First-principles data

HSE06 on r2SCAN geometries run on am-InGaZnO4, Zn atom (bonded to 4 O; to 5 O without the defect; 1.84 Å from the defect) at an O vacancy (charge 0; the missing O was bonded to 2 In and 2 Zn; nearest metals In at 1.4 Å, Zn at 1.8 Å, In at 2.4 Å, Zn at 2.8 Å and In at 3.8 Å) (remark: such values missed their lab check; a learned potential made the glass) finished: nuclear quadrupole coupling constant C_Q of ⁶⁷Zn = 17.0 MHz